First-principles data

Task: estimate the rev-vdW-DF2 result for PbNa3F6 (R3).
Answer: volume per atom 15.2 Å^3/atom

Task: estimate the DFT (r2SCAN) result for PtRh3Ba2 (R-3m).
Answer: volume per atom 20.4 Å^3/atom